Simulation summary

## interstitial O in amorphous InGaZnO4 of low density (5.24 g/cm³), at a site where it rests at charge 0 as a peroxide ion, with O bonded to Ga at 1.87 Å, Zn at 2.11 Å, and O bonded to Ga at 1.91 Å, In at 2.54 Å
hybrid DFT (HSE06) results
remark: a learned potential made the glass; not checked against measurements, and a related check on crystals missed; the RPA puts such levels lower in energy; one site in one model
transition level below conduction band (0/-2): 1.18 eV